First-principles data

DD-RSH-CAM gives Ag in an interstitial position in GaAs a shortest Ag–Ga bond length, q = +1 of 2.61 Å.